Q: What does HISS give for H_i near the a-SiO2/a-InGaZnO4 interface (on the a-InGaZnO4 side, 0.9 Å from interface 1, bonds: 1 O at charge +1, 2 Ga at charge -1) (remark: one site in one model; a metastable level in HSE06; the same calculation in HSE06 missed its lab check)?
A: The transition level above valence band of amorphous InGaZnO4 (0/-1) is 2.28 eV.

Q: What does TASK give for oxygen vacancy with incorporated sulfur near the interface between amorphous Al2O3 and the amorphous InGaZnO4 beneath it (1.2 Å into the a-Al2O3 from interface 1) (remark: one site in one model; one charge is only metastable; the glass itself may hold the carrier; the same calculation in HSE06 missed its lab check)?
A: The transition level above valence band of amorphous InGaZnO4 (+2/0) is 0.19 eV and the transition level above valence band of amorphous InGaZnO4 (+1/0) is 0.08 eV.